Computed values

Q: What does r2SCAN on HSE06 geometries give for Ga on As's site next to a vacancy of As in zinc-blende GaAs (space group F-43m) (charge +2, spin 1/2, about Cs symmetry) (remark: probably depends on the cell's size)?
A: The net spin on all the As atoms is 0.45 electrons and the net spin on all the Ga atoms is 0.55 electrons.